compound; space group; measured; method; remark; formation energy [eV per atom]
BiSe4Te; P2/m; -; rVV10; -; -0.07
Br3ClI4Zr4; P1; -; PET-OMat-S+D3(BJ) (machine-learned potential); -; -1.42
sanguite (Cl3CuK); -; formation enthalpy = -667 kJ/mol, or -1.38 eV/atom (single crystal, 298.15 K); vdW-DF2; "not the ground state; doubtful: it includes the strain energy of another functional's geometry"; -1.34
In5Se; Cm; -; DFT-PBEsol; -; -0.09
BaPdTe; I41md; -; DFT-r2SCAN; -; -1.35
Ag3Ca2Y4; Amm2; -; WC; doubtful: it includes the strain energy of another functional's geometry; -0.14
Cd2K2SSeTe; Cm; -; DFT-r2SCAN; -; -1.01
Sr2SnO2S2; C2/m; -; DFT-r2SCAN; -; -2.16
Cl6Rb2Te; I4/m; Cl6Rb2Te (Fm-3m): formation enthalpy = -1237 kJ/mol (single crystal, 298 K); DFT-HSE06; -; -1.31
BeCd2SeTe3Zn; Cm; -; DFT-PBEsol; -; -0.39
Cu7Pt5; C2/m; -; DFT-r2SCAN; -; -0.14
Ni3W; P63/mmc; -; DFT-PBEsol; -; -0.06
AuBa4Sr; P21/m; -; r2SCAN+D3(BJ)-ATM; -; -0.22
AgAl4Cu2; R-3m; -; DFT-HSE06; doubtful: it includes the strain energy of another functional's geometry; -0.02
MoPt2; Immm; -; DFT-PBEsol; -; -0.40
FeNiTi4; Cmmm; -; DFT-HSE06; doubtful: it includes the strain energy of another functional's geometry; -0.06
Pt3VZn2; P4/mmm; -; vdW-DF3-opt1; doubtful: it includes the strain energy of another functional's geometry; -0.57
AgAuMgY; F-43m; -; DFT-r2SCAN; -; -0.57
In3Mg2Pd4; P-3m1; -; SevenNet-0 (machine-learned potential); -; -0.57
Hg3STe2; C2; -; DFT (LDA); doubtful: it includes the strain energy of another functional's geometry; -0.10
CeCs2I6; P-3m1; -; DFT-HSE06; -; -1.62
Cr2MoN4V; P-6m2; -; DFT-r2SCAN; -; -0.70
Cu2SnTe3; Imm2; Cu2SnTe3 (phase not stated): formation enthalpy = -118.7 kJ/mol (298 K, EMF); DFT-r2SCAN; -; -0.17
GaInLaY; F-43m; -; DFT-r2SCAN; -; -0.61